Simulation summary

crystal & case & theory & result \\
\hline
step CH$_3$OH* + Cl* → CH$_3$O* + HCl* on Rh(211) with a preadsorbed Cl coverage of 5.6 nm⁻² & cell cross-section 1.07 nm^2 & rev-vdW-DF2 & O-H distance in the transition state (breaking bond) 2.36 Å; H-Cl distance in the transition state (forming bond) 1.32 Å; magnitude of the transition state's imaginary frequency (rigid slab) 307 cm-1; net Bader charge on the adsorbate in the transition state -0.28 e; zero-point correction to the forward barrier -0.12 eV \\
dissociation of adsorbed CH$_3$OH into adsorbed CH$_3$O and H on F-precovered Mo(321) (10.8 F atoms per nm²) & cell cross-section 1.11 nm^2 & rev-vdW-DF2 & O-H distance in the transition state (breaking bond) 1.29 Å; magnitude of the transition state's imaginary frequency (rigid slab) 1335 cm-1; net Bader charge on the adsorbate in the transition state -0.32 e; zero-point correction to the forward barrier -0.22 eV \\